Simulation summary

Ti3MoIn2 (Cmmm) by r²SCAN (remark: metallic, and in good metals electrons carry most of the heat) -> bulk over shear modulus 2.17, longitudinal sound speed 5.31 km/s, transverse sound speed 2.84 km/s, mean sound speed 3.17 km/s, Debye temperature 362 K, minimum lattice thermal conductivity 0.90 W/(m K)
GaAl₂Te₃ (C2/m, No. 12) by r2SCAN+rVV10 -> electron mass within layers 0.24 m_e, electron density of states mass 0.49 m_e, effective density of conduction states at 300 K 8.7e+18 per cm³, distance to the next conduction band 0.44 eV, hole mass 1.0 m_e, hole mass within layers 1.3 m_e
strontium metatantalate (SrTa₂O₆) (Pnma, No. 62) by r²SCAN -> field gradient Vzz (Sr) 7.18 ×10²¹ V/m², field gradient's asymmetry (Sr) 0.10, quadrupole coupling size (Sr) 53.0 MHz, highest NQR line (Sr) 8.82 MHz, field gradient Vzz (Ta) -10.8 ×10²¹ V/m², field gradient's asymmetry (Ta) 0.53
PdPt₆Cu (Fm-3m, No. 225) by r²SCAN -> shear modulus 76.5 GPa, Young's modulus 208 GPa, Poisson ratio 0.36, density 18.8 g/cm³, hydrostatic bulk modulus 250 GPa, universal anisotropy index 0.29
La₂C₂F (C2/c, No. 15) by r²SCAN -> bulk modulus 59 GPa
C₂H₈AuClN₄S₂ (C2/c, No. 15) by r2SCAN+rVV10 -> electrons per atom (filled shells, Au 5d) 9.6, band centre from the valence band top (filled shells, Au 5d) -2.81 eV, electrons per atom (filled shells, C 2p) 1.9, band centre from the valence band top (filled shells, C 2p) -6.69 eV, electrons per atom (filled shells, N 2p) 4.1, band centre from the valence band top (filled shells, N 2p) -6.50 eV
Ca(NH₂SO₃)₂·4H₂O (C2/c, No. 15) by r2SCAN+rVV10 shifted to the HSE06 gap -> refractive index at 589 nm (perpendicular to the ab plane) 1.55, refractive index at 589 nm (along a) 1.57, refractive index at 589 nm (along b) 1.57
ThAuSi (P-6m2, No. 187) by r²SCAN -> states at Fermi level with spin-orbit coupling 0.74 per eV per atom